Task: estimate the r²SCAN result for Cs2CoSe2 (cesium cobalt selenide) [Ibam, no. 72].
Answer: mass per unit volume 4.53 g/cm3, energy relative to the most stable decomposition products -47 meV atom⁻¹ and atomization energy per atom 3.24 eV per atom

Q: What does r2SCAN+U give for TaWO5 (tantalum tungsten oxide) [C2/c, no. 15]?
A: The mass per unit volume is 8.67 g/cm3 and the energy relative to the most stable decomposition products is 29 meV atom⁻¹.

Q: What does r²SCAN give for B1 barium sulfide?
A: The mass per unit volume is 4.24 g/cm3 and the atomization energy per atom is 4.92 eV per atom.
In the lab, BaS (Fm-3m) shows a density of 4.3 g/cm³ (cubic, 293 K) and a cohesive energy of 214.6 kcal/mol (rock salt).

Q: What does r²SCAN give for Mn2FeSbO6 [P21/c, no. 14]?
A: The mass per unit volume is 5.93 g/cm3, the energy relative to the most stable decomposition products is 75 meV atom⁻¹ and the atomization energy per atom is 4.81 eV per atom.
In the lab, Mn2FeSbO6 (ilmenite type, R-3) shows a density of 5.63 g/cm³.

Q: What does r2SCAN+rVV10 give for Er5Ge3N [P63/mcm]?
A: The mass per unit volume is 9.55 g/cm3, the energy relative to the most stable decomposition products is 8 meV atom⁻¹ and the D(EF) is 0.09 per eV per atom.

Task: estimate the r²SCAN result for NiSbAs [Pmn21].
Answer: mass per unit volume 7.60 g/cm3, energy relative to the most stable decomposition products 11 meV atom⁻¹, atomization energy per atom 3.58 eV per atom and D(EF) 0.43 per eV per atom

Q: What does r2SCAN+U give for bismuth tungstate [Aea2, no. 41]?
A: The mass per unit volume is 9.23 g/cm3 and the energy relative to the most stable decomposition products is -42 meV atom⁻¹.
As measured, Bi2WO6 (Pca21) has a density of 9.5 g/cm³.

Task: estimate the r2SCAN+U result for SrV8O20 (strontium vanadium oxide) [P1, no. 1].
Answer: mass per unit volume 3.40 g/cm3 and energy relative to the most stable decomposition products 14 meV atom⁻¹

Task: estimate the r²SCAN result for NbNi15Sb4 (niobium nickel antimonide) [P4/mmm, no. 123].
Answer: mass per unit volume 9.70 g/cm3, energy relative to the most stable decomposition products 39 meV atom⁻¹, atomization energy per atom 4.44 eV per atom and D(EF) 0.71 per eV per atom

Q: What does r²SCAN give for RaAlSi5O2N7 [P1, no. 1]?
A: The mass per unit volume is 4.42 g/cm3, the energy relative to the most stable decomposition products is -10 meV atom⁻¹ and the atomization energy per atom is 6.00 eV per atom.

Task: estimate the r²SCAN result for Ca4AsBr5 [Cmmm].
Answer: mass per unit volume 3.41 g/cm3, energy relative to the most stable decomposition products 20 meV atom⁻¹ and atomization energy per atom 3.90 eV per atom

Q: What does r²SCAN give for Ni3Ir8 [C2/m]?
A: The mass per unit volume is 19.42 g/cm3, the energy relative to the most stable decomposition products is 17 meV atom⁻¹, the atomization energy per atom is 6.44 eV per atom and the D(EF) is 0.99 per eV per atom.

Q: What does r2SCAN+U give for Ca(VO)2(PO4)2 [Fdd2]?
A: The mass per unit volume is 3.63 g/cm3 and the energy relative to the most stable decomposition products is -18 meV atom⁻¹.

Task: estimate the r2SCAN+rVV10 result for LiIn3As2S2 [P-4m2, no. 115].
Answer: mass per unit volume 4.67 g/cm3, energy relative to the most stable decomposition products 24 meV atom⁻¹ and atomization energy per atom 3.45 eV per atom

Task: estimate the r²SCAN result for Lu3AlO6 (lutetium aluminum oxide) [R-3, no. 148].
Answer: mass per unit volume 8.71 g/cm3, energy relative to the most stable decomposition products 33 meV atom⁻¹ and atomization energy per atom 7.07 eV per atom

Q: What does r2SCAN+rVV10 give for CdMnTe2 (cadmium manganese telluride) [R3m, no. 160]?
A: The mass per unit volume is 5.36 g/cm3, the energy relative to the most stable decomposition products is 20 meV atom⁻¹ and the atomization energy per atom is 2.97 eV per atom.